Formula & System & Functional & Remark & Binding energy with respect to a gas-phase CH₃ radical, positive when bound, with charge q = 0 before and after [eV] & Binding energy of CH₃ (positive for bound) referenced to the free CH₃ radical, EF at the valence-band maximum of Si [eV] & Binding energy (positive if bound) relative to a free CH₃ radical, Fermi level at mid-gap of Si [eV] & Eb relative to an isolated CH₃ radical (positive if bound), EF at the conduction-band minimum of Si [eV] \\
\hline
N dangling bond (backed by two Si) with added CH3 near the interface of nitrided SiO2 on Si(001) & 2.0 Å into the a-SiO₂ from interface 2 & HSE06 & one site in one model; the site was built around H, so may be tight; a lower structure may be missing; not checked against measurements & 2.66 & 2.42 & 1.85 & 1.29 \\